First-principles data

HSE06 hybrid DFT gives substitutional Sn on an Ga site near the amorphous Al2O3/amorphous InGa3Zn2O8 interface (a-InGa3Zn2O8 side of interface 1, d = 0.7 Å) (remark: one site in one model; a metastable level; the glass itself may hold the carrier; includes a wider rearrangement of the stack; this method missed its lab check) a trap energy ET − EV for the 0/-1 transition, with respect to the a-InGa3Zn2O8 valence band of 2.28 eV.